First-principles data

| Compound | Space group | Case | Theory | Remark | Result |
|---|---|---|---|---|---|
| Ba2SrIn2As4 | No. 12 | - | r²SCAN + spin-orbit coupling | The undoped crystal's own electrons and holes change the coefficient by 10 μV/K or more up to 10¹⁸ per cm³ at 600 K and up to 10¹⁹ at 900 K, and the second set's often at heavier doping and lower temperature too. Those values, of which some even have their sign reversed, hang on the gap, and on giving electrons and holes the same relaxation time. r2SCAN usually makes a gap too narrow. HSE06 gives these bands a gap of 0.73 eV | Seebeck coefficient α (undoped, direction of maximum σ, T = 300 K) -834 μV/K; Seebeck coefficient α (undoped, direction of maximum σ, T = 600 K) -509 μV/K; Seebeck coefficient α (undoped, direction of maximum σ, T = 900 K) -375 μV/K; thermoelectric power of the undoped crystal along its second-best conducting axis at room temperature 336 μV/K; thermoelectric power of the undoped crystal along its second-best conducting axis at 600 K 316 μV/K; thermoelectric power of the undoped crystal along its second-best conducting axis at 900 K 291 μV/K |
| Sr2Nb2O7 | Cmc21 | - | r²SCAN | signs depend on the cell's orientation | ionic contribution to the electro-optic coefficient r33 -20.4 pm/V; ionic contribution to the electro-optic coefficient r51 -15.3 pm/V; ionic contribution to the electro-optic coefficient r13 -8.22 pm/V; ionic contribution to the electro-optic coefficient r23 -7.25 pm/V; ionic contribution to the electro-optic coefficient r42 -2.53 pm/V |
| BaGe4O9 | P321 | - | r²SCAN | - | vibrational free energy at 50 K 75 meV per atom; vibrational free energy at 100 K 73 meV per atom; vibrational free energy at 200 K 64 meV per atom; vibrational free energy at 298 K 48 meV per atom; vibrational free energy at 600 K -35 meV per atom; vibrational free energy at 1000 K -199 meV per atom |
| AgZnInF6 | No. 163 | - | r²SCAN | without LO-TO splitting | maximum zone-center phonon frequency (no LO-TO splitting) 476 1/cm |
| AuF (gold(I) fluoride) | No. 11 | - | HSE06 + spin-orbit coupling | - | σ/τ (no doping, third principal direction, T = 300 K) 0.011 ×10¹⁸ per Ω m s; σ/τ (no doping, third principal direction, T = 600 K) 0.24 ×10¹⁸ per Ω m s; σ/τ (no doping, third principal direction, T = 900 K) 0.74 ×10¹⁸ per Ω m s |
| Ge3P4 | No. 215 | - | r²SCAN | - | specific isochoric heat capacity c_v at T = 298 K 0.449 J/g·K |
| Ca2SiB2O7 | P-421m | - | r²SCAN | - | nearest-neighbour B–O distance 1.38 angstrom; nearest-neighbour Si–O distance 1.64 angstrom; nearest-neighbour Ca–O distance 2.33 angstrom |
| NiCoF4 | Cmmm | at 300 K | r²SCAN+U | - | median phonon mean free path for heat conduction 19 nm; median group velocity v_g of the heat carriers 3.0 km s⁻¹; median lifetime of heat-carrying phonons 5.5 ps |